{"formula": "YFBr2", "sg": "Immm, No. 71", "case": "atomically thin sheet, 2L", "xc": "rVV10", "calculated direct band gap [eV]": 3.499}
{"formula": "orthorhombic InYO3", "case": "(001) slab, 10.9 Å slab", "xc": "HISS", "calculated direct band gap [eV]": 4.096}
{"formula": "FeB4", "sg": "P63/mmc, No. 194", "xc": "hybrid DFT (HSE06)", "density of states within about 0.4 eV of the Fermi energy [states/eV per atom]": 0.109, "spin polarization ratio near the Fermi energy [%]": 0.01}
{"formula": "Be2RaP2", "sg": "I4/mmm, No. 139", "xc": "DFT (PBEsol)", "shear modulus (VRH average) [GPa]": 53.43, "VRH Young's modulus [GPa]": 128.1, "elastic tensor component C11 [GPa]": 160.3, "elastic tensor component C12 [GPa]": 17.02, "elastic tensor component C13 [GPa]": 40.58}
{"formula": "InGa4N5", "sg": "Imm2", "case": "P substituting for N (next to 2 Ga and 2 In), 1 in 15", "xc": "MACE-MPA-0 (machine-learned potential)", "energy of substitution [eV]": 1.61}
{"formula": "NaRb2As", "sg": "P63/mmc, No. 194", "case": "(11-20) slab, 10.8 Å slab", "xc": "HSEsol", "calculated direct band gap [eV]": 0.574}
{"formula": "cubic perovskite SrSiO3", "case": "Ta at the Sr position, 1 of 7 replaced", "xc": "DFT (PBEsol)", "remark": "doubtful: the moment doesn't fit the electron count, so bands are partly filled on this k-mesh", "M_tot per cell [Bohr magnetons]": 1.813, "highest spin moment of any atom [Bohr magnetons]": 1.174}
{"formula": "AgCuSiSSe2", "sg": "P21, No. 4", "xc": "DFT (r2SCAN)", "harmonic mean of the directional hole effective masses [mₑ]": 0.888, "excess enthalpy over a mechanical mixture of Cmc21 Cu2SiSSe2 and Cmc21 Ag2SiSSe2 [meV/atom]": 3.924}
{"formula": "TaMoSe4", "sg": "Cm", "case": "sheet, 1 layer", "xc": "rVV10", "electron affinity (EA) [eV]": 5.26}
{"formula": "VPb2O2F5", "sg": "P-1, No. 2", "case": "Sr at the Pb position (site 1 of 2), 1 of 8 replaced", "xc": "hybrid DFT (HSE06)", "calculated max. energy gap near EF [eV]": 4.265, "calculated HOMO-LUMO energy gap ΔEHL [eV]": 4.265}
{"formula": "ordered Ta1.5Nb0.5Ga", "sg": "Amm2, No. 38", "xc": "PET-OMAD-S (machine-learned potential)", "heat of formation [eV/atom]": -0.12}
{"formula": "Zn4SSe2Te", "sg": "R3m, No. 160", "case": "(11-20) slab, 8.0 Å slab", "xc": "hybrid DFT (HSE06)", "calculated VBM–CBM gap [eV]": 2.75}
{"formula": "Mo4V3", "sg": "I4/mmm, No. 139", "xc": "MACE-MPA-0 (machine-learned potential)", "shear modulus (VRH average) [GPa]": 77.82, "VRH Young's modulus [GPa]": 213.6, "elastic tensor component C11 [GPa]": 467.7, "elastic tensor component C12 [GPa]": 179.1, "elastic tensor component C13 [GPa]": 184.9, "elastic tensor component C33 [GPa]": 476.7}
{"formula": "bridgmanite (MgSiO3)", "sg": "Pnma", "case": "Pb substituting for Si, 12.5% Pb", "lab value": "undoped MgSiO3 (enstatite, Pbca): band gap = 8.8 eV (300 K, normal-incidence specular reflectance)", "xc": "SCAN+rVV10", "calculated max. energy gap near EF [eV]": 3.927, "calculated HOMO-LUMO energy gap ΔEHL [eV]": 3.927}
{"formula": "Cd2Cs2OSe2", "sg": "C2/m, No. 12", "case": "(010) slab, 6.5 Å slab", "xc": "HISS+SOC", "ionization energy [eV]": 5.14}
{"formula": "pyrochlore Sn2La2O7", "case": "Cd at the Sn position, 1 of 8 replaced", "xc": "hybrid DFT (HSE06)", "energy of substitution [eV]": 6.18}
{"formula": "MgMnO2", "sg": "C2/m", "case": "neutral Mg vacancy, 32-atom cell", "xc": "DFT (PBEsol)", "M_tot per cell [Bohr magnetons]": 2, "highest spin moment of any atom [Bohr magnetons]": 4.141}
{"formula": "CrRu2Zn", "sg": "P4/mmm", "case": "(110) surface, 6.1 Å film", "xc": "HISS", "density of states within about 0.2 eV of the Fermi energy [states/eV per atom]": 0.667}
{"formula": "ZnNiPd2Sc4", "sg": "R-3m, No. 166", "case": "neutral vacant Ni site, relative to the pure elements, supercell of 32 atoms", "xc": "DFT (r2SCAN)", "E_form [eV]": 1.23}
{"formula": "SrGa3Al4", "sg": "P4/mmm", "case": "Si substituting for Al, 1 in 16", "xc": "hybrid DFT (HSE06)", "density of states within about 0.4 eV of the Fermi energy [states/eV per atom]": 0.227}
{"formula": "Bi4ZnMgCa2", "sg": "I-4m2, No. 119", "xc": "r²SCAN+rVV10", "remark": "doubtful", "density of states within about 0.4 eV of the Fermi energy [states/eV per atom]": 0.125}
{"formula": "BaAu2GaGe", "sg": "P4/nmm", "case": "(100) surface, 9.2 Å film", "xc": "vdW-DF3-opt2", "E_vac − EF [eV]": 3.86}
{"formula": "NbTi4CN4", "sg": "I4/mmm, No. 139", "xc": "HISS", "calculated VBM–CBM gap [eV]": 0.00}
{"formula": "InAg4", "sg": "R-3m, No. 166", "case": "(10-11) slab, 10.3 Å slab", "xc": "hybrid DFT (HSE06)", "remark": "doubtful: it includes the strain energy of another functional's geometry", "surface energy per unit area [J m⁻²]": 0.60}
{"formula": "BaH2At", "sg": "Cm, No. 8", "case": "Br at the At position (22-fold site), 1 of 8 replaced", "xc": "OFR2", "remark": "doubtful: it includes the strain energy of another functional's geometry", "energy of substitution [eV]": -0.74}
{"formula": "NaBa4B3N6", "sg": "Im-3m", "case": "neutral Ba interstitial, 28-atom cell", "xc": "SCAN0", "calculated max. energy gap near EF [eV]": 1.561, "calculated HOMO-LUMO energy gap ΔEHL [eV]": 0.000}
{"formula": "Fe2BaH6", "sg": "P6/mmm, No. 191", "case": "(10-11) slab, 6.2 Å slab", "xc": "DFT (PBEsol)", "surface energy per unit area [J m⁻²]": 0.75}
{"formula": "CuInSbS4", "sg": "Imma", "xc": "r²SCAN+D3(BJ)", "density of states within about 0.4 eV of the Fermi energy [states/eV per atom]": 0.274}
{"formula": "Zr6In4AlGa", "sg": "I4/mmm", "xc": "PET-OMAD-S (machine-learned potential)", "heat of formation [eV/atom]": -0.44}
{"formula": "VTiNb2S5O3", "sg": "Cm, No. 8", "xc": "DFT (PBEsol)", "remark": "doubtful: the cell and its end members may not have kept one structure", "excess enthalpy over a mechanical mixture of Cmmm Nb2TiVO8 and Cmmm Nb2TiVS8 [meV/atom]": 88.7}
{"formula": "Ca2PdAu", "sg": "Fm-3m", "xc": "DFT (LDA)", "density of states within about 0.2 eV of the Fermi energy [states/eV per atom]": 0.467, "average vF [10⁵ m/s]": 6.848}
{"formula": "SnAg2Au", "sg": "P4/mmm, No. 123", "case": "In at the Ag position, 1 of 16 replaced", "xc": "DFT (LDA)", "remark": "doubtful: it includes the strain energy of another functional's geometry", "energy of substitution [eV]": 0.09}